Calculated properties

Crystal & Space group & System & Method & Remark & Result \\
\hline
polar orthorhombic (space group No. 29) Hf$_{0.5}$Zr$_{0.5}$O$_2$ co-substituted with Al (6.25% of cation sites) and Ga (6.25% of cation sites) plus compensating O-site vacancies (3.12% of O sites) & - & zero stress, single Hf$_{14}$Zr$_{14}$Al$_2$Ga$_2$O$_{62}$ SQS, homogeneous polarization switching via Pbcm, O ions crossing the cation planes & DFT-PBEsol & not checked against measurements; the polar phase is strongly distorted; includes an atom's hop to another site & polarization reversal barrier 136.3 meV per formula unit; energy of the polarization-reversed state with respect to the starting state, for a fixed dopant arrangement 16.8 meV per formula unit; half the switched polarization along c 76.7 μC/cm² \\
a free-standing (11-20) film of 10 cation layers cut from wurtzite (P63mc) AlN & - & bare & r2SCAN+rVV10 & not checked against measurements & average metal–nitrogen bond distance for surface N bonded to 3 cations 1.81 angstrom; mean net Bader charge of surface N coordinated to 3 metal atoms -2.34 e \\
a free-standing (10-10) film of 8 cation layers cut from α (corundum, R-3c) Al2O3 & - & indexed on a 4.8 × 4.8 × 13.0 Å cell, 2×1 cell, bare, doped with 1 Y for Al per 123 Å² cell, dopants in the second cation layer & r2SCAN on r2SCAN+rVV10 geometries & not checked against measurements & solution energy (taking up bixbyite Y2O3 and giving off corundum) -1.091 eV per Y; dopant-induced shift in the vacuum-level step ΔE$_{vac}$ (dopant side minus far side) 0.09 eV \\
an isolated pair of neutral Ca and As atoms & - & lowest electronic state found, spin-unrestricted & scalar-relativistic r2SCAN & - & excess of α over β electrons at an interatomic distance of 0.2 Å 1; excess of α over β electrons at an interatomic distance of 0.25 Å 1; excess of α over β electrons at an interatomic distance of 0.3 Å 1; excess of α over β electrons at an interatomic distance of 0.35 Å 1; excess of α over β electrons at an interatomic distance of 0.4 Å 1; excess of α over β electrons at an interatomic distance of 0.45 Å 3 \\
aqueous [Fe(C4H4O5)(H2O)4]⁺ & - & octahedral, sextet, ligand bound by 1 alcohol O and 1 carboxyl O, protonated at carboxyl O; ligand, in any protonation state: L-malate & B3LYP-D4/C-PCM with no outer waters & - & bond length from Fe to the ligand's alcohol O 1.857 Å; bond length r(Fe–O) to the ligand's carboxyl group 2.003 angstrom; shortest Fe–O(water) distance 2.097 angstrom; longest Fe–OH2 bond length 2.142 angstrom \\
2H-WS2 (P63/mmc) with P on 6.25% of the S sites (2.3×10²¹ cm⁻³) & - & bulk layered crystal, periodic array of neutral dopants, at the undoped r2SCAN+rVV10 lattice & r2SCAN on r2SCAN+rVV10 geometries & not checked against measurements & change in the hole Fermi energy due to spin-orbit coupling (measured down from the valence band edge, rigid-band undoped host, same hole count) -0.058 eV \\
the reaction Al(CH3)2Cl* → Al(CH3)Cl* + CH3* on Mo(111) & - & - & RPBE//rev-vdW-DF2 & - & intrinsic activation energy of the surface step, from the adsorbed reactant 0.57 eV; E$_{TS}$ relative to the gas-phase reactant -1.53 eV \\
bcc Mo(110) / C11b Re2Al(103) junction & - & layers bottom-up, 6:2 surface cells, max. strain 2.8%, close-packed directions parallel & PBEsol + Landauer transport & the same calculation in r2SCAN missed its lab check on sharp joins of pure metals; an idealized interface & RA product 1.72 fΩ m²; mean probability of electron backscattering into the lower Mo for incidence from that side 72.7 %; average reflection probability of electrons arriving from the overlying Re$_2$Al 44.1 %; Landauer conductance per unit cross-sectional area 0.3398 ×10¹⁵ S/m² \\
polar dissociation of an isolated CHBrI$_2$ molecule to CBrI$_2$⁺ and H⁻ by electron impact & - & - & B2GP-PLYP-D3(BJ)//ωB97X-D3(BJ) & not checked against measurements & thermodynamic threshold energy at 0 K 10.77 eV \\
Si(100)-(2×1), with one H on each dimer atom & - & etch step (*Si)2(*SiH)Si(OH) + H2O(g) → (*Si)(*SiH)Si(OH)2 + *SiH (H2O breaking the Si-Si back bond), 1.18 nm² cell & r2SCAN+rVV10 & - & ΔE$_{ZPE}$, adsorbed reactant to TS -0.06 eV; ΔZPE (separated reactants → TS) 0.02 eV; ZPE correction to the reactant adsorption energy 0.08 eV; vibrational zero-point correction to the product energy with respect to the infinitely separated reactants 0.02 eV \\
α-Al$_2$O$_3$ & - & native aluminum interstitial, charge -2, spin 1/2, about C3 symmetry, nucleus: Al with 3 O at 1.80 Å and 1 Al at 2.25 Å, part of the defect, 2.42 Å from the atom with the most spin & r2SCAN on HSE06 geometries & the state is in doubt; the isotropic part lacks core polarization & ²⁷Al isotropic hyperfine coupling constant 424 MHz; ²⁷Al anisotropic hyperfine constant b (A∥ = a + 2b) 43.5 MHz \\
gas-phase reaction MnCp2 + NH3 → MnCp(NH2) + CpH & - & - & PBE0-D3(BJ) & not checked against measurements; the saddle lies below the separated products; a ground state's spin is unsure; the barrier from the reactants' complex may be much higher & single-step enthalpy barrier at 298 K from separated reactants 56.3 kJ/mol; entropic term ΔS‡ of the one-step barrier at 298 K and 1 bar, measured from separated reactants -163 J/(mol K) \\
p(2×2)-O/Ir(111) (0.25 ML, fcc hollow) & - & surface Ir atom (bonded to 9 Ir, and to N of the adsorbate; 1.0 Å below the adsorbate-free surface's top heavy atom; one of 2 alike) beside intact adsorbed Zr(NMe2)4, surface coverage 0.98 nm⁻² & r2SCAN ΔSCF on r2SCAN+rVV10 geometries & its lab check passed, but had no case like this & Fermi-referenced Ir 4f7/2 XPS binding energy calibrated to a single measured peak 60.46 eV; binding energy offset of the iridium 4f7/2 photoemission peak from the substrate's own peak -0.35 eV; initial-state component of the Ir 4f7/2 binding energy shift with respect to the substrate line -0.46 eV; final-state term of ΔE$_B$(Ir 4f7/2) relative to the substrate peak 0.11 eV \\
amorphous Ga2O3 & - & Ga atom (bonded to 5 O at 1.91 to 2.09 Å), defect-free, quenched sample 1 & DFT-r2SCAN & such values missed their lab check; a learned potential made the glass & C_Q(⁷¹Ga) -19.0 MHz; quadrupole asymmetry parameter η 0.27 \\
splitting of a free InFI$_2$ molecule into neutral InFI and I fragments & - & - & r2SCAN-D4//ωB97X-D3(BJ) & not checked against measurements & bond strength (BDE, 0 K) 2.51 eV \\
cubic O$_3$Sc$_2$ & Ia$\bar{3}$ & silicon at the scandium position, at the 24d position, 6 × O at ⟨d⟩ = 2.12 Å, dopant-favourable limit of the growth conditions (Δμ_Si = 0 eV, Δμ_Sc = -2.7 eV, zero = pure element) & r2SCAN with HSE06 band edges & not checked against measurements & formation energy at the VBM for charge state +1 -2.26 eV; formation energy at the VBM for charge state -1 7.63 eV; E$_{form}$ (E$_F$ at midgap) 0.59 eV \\